Calculated properties

intermetallic Ba4Bi3 in I-43d, cubic, (100) face by PBE → ionization potential 2.5 eV
YWN3 (yttrium tungsten nitride) in Cc, monoclinic, (010) face by r2SCAN → ionization potential 5.8 eV
zinc-blende InN, (110) face by r²SCAN+rVV10 → ionization potential 5.3 eV
AcInTe2 (actinium indium telluride) in Fm-3m, cubic, (111) face by r²SCAN+rVV10 → ionization potential 4.6 eV
PbMgI4 (lead magnesium iodide) in P2/m, monoclinic, (100) face by r²SCAN+rVV10 → ionization potential 6.3 eV
IrPS in Pca2_1, orthorhombic, (010) face by r2SCAN → ionization potential 5.7 eV
PdO2 (palladium oxide) in P-3m1, trigonal, (0001) face by rev-vdW-DF2 → ionization potential 7.6 eV
CdBiO2Cl in C2/m, monoclinic, (001) face by r²SCAN+rVV10 → ionization potential 8.2 eV
Y2Ge3Cl12 in P-3, trigonal, (0001) face by r²SCAN+D4 → ionization potential 5.6 eV
KAuTe in P63/mmc, (11-20) surface by r²SCAN+rVV10 → ionization potential 4.3 eV
Li4TeI2 in P-3m1, (0001) surface by r²SCAN+rVV10 → ionization potential 6.2 eV
Pb2SCl2 in P-3m1, (0001) surface by r²SCAN+rVV10 → ionization potential 6.9 eV
BaCd2P2 (barium cadmium phosphide) in P-3m1, trigonal, (10-11) face by r²SCAN+rVV10 → ionization potential 3.8 eV
Na3RhF6 (sodium rhodium fluoride) in P2_1/c, monoclinic, (10-1) face by r²SCAN+rVV10 → ionization potential 5.0 eV
Th2N2S in P-3m1, trigonal, (01-11) face by r²SCAN+rVV10 → ionization potential 4.5 eV
SrHfS3 in Pm-3m, (110) surface by r2SCAN → ionization potential 5.9 eV
WSiO5 in P321, trigonal, (0001) face by r²SCAN+rVV10 → ionization potential 8.9 eV